Computed values

Ag1 Li2 Nb1 O4 (P-6m2, no. 187), P = 4 GPa
functional: GGA-PBE
density of states within about 0.2 eV of the Fermi level: 0.199 states/eV per atom